Simulation summary

formula & system & theory & remark & result \\
\hline
GaAlAs2 (P-4m2) with Cd on 3.12% of the Al sites (3.4×10²⁰ cm⁻³) & ordered alloy, periodic array of neutral dopants, at the undoped r2SCAN lattice, no spin-orbit coupling & r2SCAN & not checked against measurements & doping-induced valence band edge shift (aligned at the host cores) 0.096 eV; retained spectral weight at the valence band maximum (VBM) 83 %; Cd contribution to the valence band maximum 3.6 %; change in CBM energy due to doping, with the host atom cores as reference 0.019 eV; band-unfolding weight of the CBM state 99 %; cadmium character of the conduction band edge 0.1 % \\
HfS2 (P-3m1) with Nb on 4.17% of the Hf sites (6.2×10²⁰ cm⁻³) & bulk layered crystal, periodic array of neutral dopants, at the undoped r2SCAN+rVV10 lattice, site symmetry 2/m, no spin-orbit coupling & LAK on r2SCAN+rVV10 geometries & not checked against measurements; another form is close in energy, and other methods may prefer it & doping-induced valence band edge shift (aligned at the host cores) -0.005 eV; retained spectral weight at the valence band maximum (VBM) 100 %; Nb contribution to the valence band maximum 0.0 %; energy of the minority-spin valence band edge relative to the majority-spin edge 0.001 eV; change in CBM energy due to doping, with the host atom cores as reference -0.118 eV; band-unfolding weight of the CBM state 50 % \\
crystalline Si$_{3}$Ge (P-4m2) with 1.9×10²⁰ cm⁻³ of Bi impurities at 0.521% Si-site occupancy & ordered alloy, periodic neutral dopants, site beside 2 Si and 2 Ge, undoped r2SCAN lattice, site symmetry mm2, no SOC & TASK on r2SCAN geometries & not checked against measurements; another form is close in energy, and other methods may prefer it & doping-induced valence band edge shift (aligned at the host cores) -0.008 eV; retained spectral weight at the valence band maximum (VBM) 99 %; Bi contribution to the valence band maximum 0.5 %; change in CBM energy due to doping, with the host atom cores as reference -0.026 eV; band-unfolding weight of the CBM state 100 %; bismuth character of the conduction band edge 0.6 % \\
Te-substituted InGaZnO$_{4}$ (R3m, 11.1% of the In sublattice, 1.4×10²¹ cm⁻³) & crystalline, Ga and Zn in distinct layers, ordered neutral dopants, lattice constants fixed at pristine r2SCAN values, dopant site symmetry m, SOC neglected & TASK on r2SCAN geometries & not checked against measurements; another form is close in energy, and other methods may prefer it & doping-induced valence band edge shift (aligned at the host cores) 0.034 eV; retained spectral weight at the valence band maximum (VBM) 99 %; Te contribution to the valence band maximum 0.0 %; change in CBM energy due to doping, with the host atom cores as reference 0.193 eV; band-unfolding weight of the CBM state 80 %; tellurium character of the conduction band edge 5.9 % \\
α-phase Ga$_{2}$O$_{3}$ (space group R-3c) with 6.25% of the Ga atoms replaced by Al (2.6×10²¹ cm⁻³) & periodic dopants in the neutral charge state, lattice vectors of the r2SCAN-relaxed undoped host, spin-orbit effects omitted & LAK on r2SCAN geometries & not checked against measurements & doping-induced valence band edge shift (aligned at the host cores) 0.018 eV; retained spectral weight at the valence band maximum (VBM) 97 %; Al contribution to the valence band maximum 0.1 %; change in CBM energy due to doping, with the host atom cores as reference 0.077 eV; band-unfolding weight of the CBM state 99 %; aluminum character of the conduction band edge 1.4 % \\
Zr-substituted Zn$_{2}$SnO$_{4}$ (P$_{4122}$) (3.12% Zn-site substitution, [Zr] = 7.7×10²⁰ cm⁻³) & dopants: neutral and periodic, site neighbors: 6 O, lattice: undoped r2SCAN, site symmetry: 2, SOC: off & TASK on r2SCAN geometries & not checked against measurements; another form is close in energy, and other methods may prefer it & doping-induced valence band edge shift (aligned at the host cores) -0.019 eV; retained spectral weight at the valence band maximum (VBM) 86 %; Zr contribution to the valence band maximum 0.0 %; change in CBM energy due to doping, with the host atom cores as reference -0.089 eV; band-unfolding weight of the CBM state 98 %; zirconium character of the conduction band edge 0.6 % \\
α-Ga2O3 (R-3c) with Si on 6.25% of the Ga sites (2.6×10²¹ cm⁻³) & periodic array of neutral dopants, at the undoped r2SCAN lattice, no spin-orbit coupling & LAK on r2SCAN geometries & not checked against measurements & doping-induced valence band edge shift (aligned at the host cores) -0.019 eV; retained spectral weight at the valence band maximum (VBM) 91 %; Si contribution to the valence band maximum 0.1 %; change in CBM energy due to doping, with the host atom cores as reference -0.156 eV; band-unfolding weight of the CBM state 99 %; silicon character of the conduction band edge 2.1 % \\
F-43m BP with [Se_P] = 1.3×10²¹ cm⁻³ (3.12% of P sites) & periodic dopants in the neutral charge state, lattice vectors of the r2SCAN-relaxed undoped host, spin-orbit effects omitted & TASK on r2SCAN geometries & not checked against measurements & doping-induced valence band edge shift (aligned at the host cores) -0.079 eV; retained spectral weight at the valence band maximum (VBM) 99 %; Se contribution to the valence band maximum 1.5 %; change in CBM energy due to doping, with the host atom cores as reference -0.091 eV; band-unfolding weight of the CBM state 99 %; selenium character of the conduction band edge 3.2 % \\
β-Ga$_{2}$O$_{3}$:Ce (C2/m, [Ce] = 6.3×10²⁰ cm⁻³, on 1.67% of Ga sites) & neutral dopants periodically arranged on sites with 6-fold oxygen coordination, undoped lattice constants from r2SCAN, SOC omitted & LAK on r2SCAN geometries & not checked against measurements; dopant states pin the Fermi level, so the carrier count is an estimate & doping-induced valence band edge shift (aligned at the host cores) -0.008 eV; retained spectral weight at the valence band maximum (VBM) 95 %; Ce contribution to the valence band maximum 0.2 %; energy of the minority-spin valence band edge relative to the majority-spin edge 0.000 eV; change in CBM energy due to doping, with the host atom cores as reference 0.069 eV; band-unfolding weight of the CBM state 96 % \\
AlP (F-43m) with Te on 1.56% of the P sites (3.8×10²⁰ cm⁻³) & periodic array of neutral dopants, at the undoped r2SCAN lattice, no spin-orbit coupling & LAK on r2SCAN geometries & not checked against measurements & doping-induced valence band edge shift (aligned at the host cores) -0.019 eV; retained spectral weight at the valence band maximum (VBM) 99 %; Te contribution to the valence band maximum 1.4 %; change in CBM energy due to doping, with the host atom cores as reference -0.035 eV; band-unfolding weight of the CBM state 99 %; tellurium character of the conduction band edge 1.5 % \\
Sb-site-doped GaSb (F-43m) with 2.7×10²⁰ S atoms per cm³ (1.56% of that sublattice) & periodic impurity array (q = 0), undoped r2SCAN+rVV10 latt. params., w/o SOC & TASK on r2SCAN geometries & not checked against measurements & doping-induced valence band edge shift (aligned at the host cores) -0.044 eV; retained spectral weight at the valence band maximum (VBM) 97 %; S contribution to the valence band maximum 0.4 % \\
Zn$_{2}$SnO$_{4}$ (P$_{4122}$) doped to 1.5×10²¹ cm⁻³ with Zr on the Zn sublattice (6.25% of sites) & dopants: neutral and periodic, site neighbors: 6 O, lattice: undoped r2SCAN, site symmetry: 2, SOC: off & LAK on r2SCAN geometries & not checked against measurements; another form is close in energy, and other methods may prefer it & doping-induced valence band edge shift (aligned at the host cores) -0.096 eV; retained spectral weight at the valence band maximum (VBM) 84 %; Zr contribution to the valence band maximum 0.2 %; change in CBM energy due to doping, with the host atom cores as reference -0.061 eV; band-unfolding weight of the CBM state 97 %; zirconium character of the conduction band edge 1.0 % \\
2H-MoTe2 (P63/mmc) with Sb on 2.08% of the Te sites (5.4×10²⁰ cm⁻³) & bulk layered crystal, periodic array of neutral dopants, at the undoped r2SCAN+rVV10 lattice, no spin-orbit coupling & HSE06 on r2SCAN+rVV10 geometries & not checked against measurements & doping-induced valence band edge shift (aligned at the host cores) 0.122 eV; retained spectral weight at the valence band maximum (VBM) 88 %; Sb contribution to the valence band maximum 5.9 %; change in CBM energy due to doping, with the host atom cores as reference 0.023 eV; band-unfolding weight of the CBM state 99 %; antimony character of the conduction band edge 0.4 % \\
rutile GeO2 (P42/mnm) with Hf on 2.08% of the Ge sites (7.5×10²⁰ cm⁻³) & periodic array of neutral dopants, at the undoped r2SCAN lattice, no spin-orbit coupling & r2SCAN & not checked against measurements & doping-induced valence band edge shift (aligned at the host cores) -0.005 eV; retained spectral weight at the valence band maximum (VBM) 99 %; Hf contribution to the valence band maximum 0.0 %; change in CBM energy due to doping, with the host atom cores as reference 0.104 eV; band-unfolding weight of the CBM state 97 %; hafnium character of the conduction band edge 0.3 % \\